First-principles data

crystal	space group	case	method	remark	result
YAu3Ga2	C2/m	-	HSE06	doubtful: it includes the strain energy of another functional's geometry	ΔEf -0.58 eV atom⁻¹
CoNiAl6	R3m	-	MACE-MPA-0 (machine-learned potential)	-	isotropic shear modulus μ (Hill approximation) 39.75 GPa; polycrystalline Young's modulus (Hill) 106.1 GPa; C11 169.3 GPa; C12 93.04 GPa; C13 68.80 GPa; C33 165.5 GPa
kesterite-type CZTSe	-	Nb_Cu center (site 1 of 2), site fraction 1/10	r²SCAN	-	unit-cell parameter a 5.736 Å; unit cell dimension c 11.53 Å; mean dopant-site bond length (CN = 4) 2.493 Å; atomic volume change ΔΩ/Ω0 2.661 %
Al5 Ba4 Ca1 Sn1	P-6m2, hexagonal	-	r2SCAN+rVV10	doubtful	DOS near EF (about ±0.4 eV) 0.304 states/eV per atom